DFT results

When F at the Σ5 (310)/[001] symmetric tilt GB in body-centred cubic Mo (substituting for Mo 1.2 Å from the boundary plane, one solute atom per 0.78 nm²) is calculated with r2SCAN (remark: this method missed its lab check; the solute relaxes over 1 Å off that site), the ΔE<sub>seg</sub> (bulk Mo substitutional reference, negative = exothermic segregation) is -1.32 eV.